Computed values

optB86b-vdW gives ZrHf₂N [Cmmm, no. 65] a density of electronic states g(E) within roughly 0.2 eV on either side of the Fermi level of 0.459 states/eV per atom and a Fermi velocity averaged over the Fermi surface of 3.866 10⁵ m/s.